DFT results

Within LAK ΔSCF on r²SCAN geometries, an In atom (with a share of the trapped electrons; neighbours O at 2.09, 2.19, 2.21 and 2.57 Å; nearest metal In at 2.74 Å; 1.56 Å from the defect) at an O vacancy holding one H (charge -1; as H on metal; the missing O was bonded to 2 In and 1 Ga; nearest metals In at 1.6 Å, In at 2.0 Å, In at 2.9 Å, In at 3.5 Å and Ga at 3.5 Å) in low-density amorphous InGaZnO4 (5.24 g/cm³) (remark: not checked against measurements; a learned potential made the glass; metals trap two of the electrons, and in HSE06 such forms are almost never as stable as charge +1; without the cell's charged background, about 0.2 eV higher per unit of positive charge) is found to have an In 3d core-level shift (CLS) from the mean In binding energy in the pristine film of -0.24 eV. An In atom (with a share of the trapped electrons; neighbours O at 2.13, 2.21, 2.27 and 2.57 Å; nearest metal In at 3.15 Å; 2.41 Å from the defect) at interstitial H (charge -1; as a hydroxyl; nearest metals In at 2.4 Å, In at 2.7 Å, In at 2.7 Å, In at 2.8 Å and In at 3.0 Å) in non-crystalline In-Ga oxide of metal composition In:Ga = 1:2 was studied in HSE06 ΔSCF on r²SCAN geometries (remark: not checked against measurements; a learned potential made the glass; it may ionize in a larger cell; metals trap two of the electrons, and in HSE06 such forms are almost never as stable as charge +1; includes a lasting rearrangement of the glass; without the cell's charged background, about 0.2 eV higher per unit of positive charge), where its In 3d core-level shift (CLS) from the mean In binding energy in the pristine film equals -1.07 eV.